{"formula": "amorphous InGaZnO4", "case": "O atom (bonded to 1 In, 1 Ga and 1 Zn; to 1 In, 1 Ga and 2 Zn without the defect; 2.77 Å from the defect) at interstitial H (charge +1; as a hydroxyl; nearest metals Zn at 2.3 Å, Zn at 2.6 Å, Zn at 2.6 Å, Zn at 2.7 Å and Ga at 2.8 Å)", "xc": "r2SCAN", "remark": "not checked against measurements; a learned potential made the glass; without the cell's charged background, about 0.2 eV higher per unit of positive charge; with the core hole its sign may differ", "initial-state O 1s binding-energy shift (relative to its element's mean in the defect-free film) [eV]": -0.04, "initial-state O 1s binding-energy shift (relative to the same atom without the defect) [eV]": -0.94}